Computed values

At the HSE06 level, a complex of scandium substituting for hafnium and tantalum substituting for hafnium in baddeleyite-type HfO$_{2}$ (charge -1, spin 1/2, about C1 symmetry, nucleus: Hf with 7 O at 2.04 to 2.24 Å, 3.42 Å from the atom with the most spin) (remark: hardly checked against measurements for such a metal; the isotropic part lacks core polarization) shows an isotropic component of the ¹⁷⁷Hf hyperfine tensor of 20.2 MHz and an axial part (A∥ − A$_{iso}$)/2 of the ¹⁷⁷Hf hyperfine tensor of -0.37 MHz.